Calculated properties

* W2Mo2Ge3Si5 in Amm2, no. 38, W-site Sn (next to 3 Ge and 7 Si), x_Sn = 25%: DFT-PBE mean density of states in a window of roughly ±0.4 eV centred on E_F 0.352 states/eV per atom
* osmium dioxide in P42/mnm, no. 136, neutral O vacancy defect, 24-atom host supercell: DFT-PBEsol mean density of states in a window of roughly ±0.4 eV centred on E_F 0.649 states/eV per atom
* Cd3ZnTe2Se2 in Cmm2, no. 35: PBEsol+D3 enthalpy of mixing ΔH_mix from the P-43m end members Cd3ZnSe4 and Cd3ZnTe4 15.16 meV/atom
* Cd2HgSeTe2(11-20) surface in P3m1, no. 156, 6.7 Å thick: DFT (LDA) E_vac − E_CBM 4.3 eV